Simulation summary

Crystal  Symmetry  Case  Theory  Remark  Result
Ca8AsP3I4  R-3m, No. 166  Ca-site vacancy (VCa), 6c site (0, 0, 0.27), most favorable growth conditions for this defect  r2SCAN+rVV10 with HSE06 band edges  -  formation energy with Fermi level at valence band top (charge -1) 3.40 eV; formation energy with Fermi level at valence band top (charge -2) 4.51 eV
Cu2BeSnSe4  I-4  Be vacancy  r2SCAN with HSE06 band edges  further charges may be stable  unpaired electrons (charge -1) 1; unpaired electrons (charge -2) 0.00